DFT results

| Compound | Space group | System | Functional | Remark | Result |
|---|---|---|---|---|---|
| amorphous SiO2 with 4.1 OH per 100 Å² of surface | - | inhibitor layer of hexanethiol (bound by HexSH + OH* → C6H13S* + H2O), 0.7 molecules per nm² in a 1.45 nm² surface cell | r²SCAN+rVV10 | one patch of a glass that a learned potential made; the slab has a lower form; this layer may not form | highest occupied Kohn-Sham eigenvalue of the slab, measured from the vacuum level -6.76 eV; slab CBM vs. vacuum -2.06 eV |
| amorphous WO3 surface bearing 4.1 OH groups per square nanometer, a model of the native oxide on W metal | - | MoF6 adsorbed, 1.46 nm² periodic slab, gas held at 10 Pa | transition-state theory on rev-vdW-DF2//r²SCAN+rVV10 | not checked against measurements; one patch of a glass that a learned potential made | base-10 logarithm of the equilibrium fractional coverage of the intact adsorbate at 250 °C, without reactions -8.5 |
| H-terminated Si(001)-(2×1) except at the reaction site | - | reaction Si2H6(g) → SiH3* + SiH3* (dissociative adsorption; SiH3 goes to the As atom and SiH3 to the Si atom) at the two atoms of one dimer (bare Si and bare As), 2.36 nm² supercell | HSE06-D3(BJ)//r²SCAN+rVV10 | not checked against measurements | pre-reaction adsorption energy, negative when bound -0.55 eV |
| CH3CH2OH* decomposition to CH3CHOH* + H* over Ru(0001) in the presence of coadsorbed ethylcyclopentadienyl (EtCp) at 1.9 nm⁻² | - | supercell area of 1.59 nm² | rev-vdW-DF2 | this method missed its lab check on clean surfaces' barriers | barrier height from the adsorbed reactant to the transition state 0.99 eV; activation energy of the reverse reaction from the separately adsorbed products 1.20 eV; apparent activation barrier, referenced to the gas-phase reactant 0.33 eV |
| orthorhombic SrPdGa3 | #63 | geometry optimized at the r²SCAN level, axis convention c < a < b | r²SCAN + Boltzmann transport with a constant mean free path | this method missed its lab check | effective carrier density derived from the magnitude of the averaged Hall coefficient at 295 K 3.55 ×10²² cm⁻³; μ_H(295 K) per nm of mean free path 0.825 cm²/Vs |
| gas-phase reaction Al(EtCp)(CH3)2 → Al(EtCp)(CH3) + CH3 | - | - | a collision-limit estimate on ωB97M-V//PBE0-D3(BJ) with Lindemann falloff | not checked against measurements | upper-limit log10 k (k in s⁻¹) at 300 °C with 100 Pa of N2 as bath gas -12.1 |
| clean (110) surface of molybdenum | - | reaction MoO2Cl2 → MoO2Cl* + Cl* at a full inhibitor layer of HCOOH (bound by HCOOH → CHO2* + ½ H2; 7.2 per nm²), 1.54 nm² periodic slab, gas held at 10 Pa | transition-state theory on rev-vdW-DF2//r²SCAN+rVV10 | not checked against measurements; the adsorbed precursor is ionized, so this holds only at about one per cell; the top may be a constrained point on the way into the layer; with estimated vibrations | log10 k_fwd (k_fwd in s⁻¹, adsorbed reactant) at 400 °C -0.3 |
| low-density a-InGaZnO4 model with ρ = 5.24 g·cm⁻³ | - | Ga atom (bonded to 4 O; 3.59 Å from the defect) at interstitial H (charge -1; as a hydroxyl; nearest metals Zn at 2.4 Å, Zn at 2.4 Å, Ga at 2.6 Å, In at 2.9 Å and In at 3.5 Å) | r2SCAN meta-GGA | such values missed their lab check; a learned potential made the glass; it may ionize in a larger cell; metals trap two of the electrons, and in HSE06 such forms are almost never as stable as charge +1 | ⁷¹Ga quadrupolar coupling constant C_Q 21.4 MHz; electric field gradient asymmetry parameter 0.66 |